Calculated properties

(0 0 1)-oriented Rh2LaSi2 surface (I4/mmm) by r2SCAN meta-GGA → E_surf 1.36 J/m²
(1 0 0)-oriented TaAu3Se4 surface (P-43m) by r²SCAN+rVV10 (remark: may be polar) → E_surf 0.53 J/m²